Calculated properties

Compound  Symmetry  Case  Theory  Result
La8Pt5AuPb2  Fmm2  -  DFT (r2SCAN)  atomic volume 27.7 Å^3/atom
monoclinic NiAu₂Zn₂  C2/m  (001) surface, t_film = 15.9 Å  vdW-DF2  average DOS within approximately ±0.2 eV of the Fermi level 0.423 states/eV per atom
Fe3Co2Pt4  C2/m  -  EAM (force field)  incompressibility 208 GPa
rhombohedral Au₅Sn  R32  -  TM  average DOS within approximately ±0.4 eV of the Fermi level 0.285 states/eV per atom